{"compound": "Ge2Ti2Te5", "space_group": "P-3m1", "system": "+2% uniaxial strain along [11-20], other dimensions held", "method": "rev-vdW-DF2", "average nearest-neighbour interatomic distance [Å]": 2.823, "d_min(Ge–first shell) [Å]": 2.917, "first-shell Ge bond distance (max.) [Å]": 2.929}